DFT results

Within HSE06+D3(BJ), a 2D slab of AsP (C2/m) (2 layers) is found to have an electron affinity χ of 4.1 eV.

Within PBEsol, Sc4FeCo3 (I4/mmm) is found to have a bulk elastic modulus of 133 GPa.

Within LDA, Mo replacing Sn in chalcopyrite ZnSnP2 (1 in 10) (remark: doubtful) is found to have a calculated maximum bandgap in the neighbourhood of the Fermi energy of 0.512 eV. Measurements on undoped ZnSnP2 (I-42d) find a band gap of 1.66 eV.

Within HSE12s, O replacing N in BaCo2N2 (I4/mcm) (1 in 12) (remark: doubtful: the cells may be in different spin or electronic states, so their differences needn't come from the stated change) is found to have a near-Fermi-level density of states (DOS, window half-width ≈ 0.4 eV) of 0.225 states/eV per atom.

The (001) surface of CrAg8 (I4/mmm) (8.1 Å film) was studied in LDA, where its work function Φ equals 4.6 eV.

Within r2SCAN+rVV10, a (11-20)-oriented K4MgCdSn2 surface (P-6m2) (13.0 Å film) is found to have an ionization potential of 3.0 eV.

Within HSE06, Se substituting for O (3-fold site) in ZnMn2SnO6 (R3) (1 in 24) is found to have a calculated maximum bandgap in the neighbourhood of the Fermi energy of 0.568 eV, a calculated energy gap between occupied and unoccupied states of 0.000 eV, a total spin magnetic moment of the cell of 32 μB and a largest atomic spin magnetic moment of 4.114 μB.

Lu3Ru2Ge3 (Cmcm) was studied in PBEsol, where its calculated Eg equals 0.0 eV.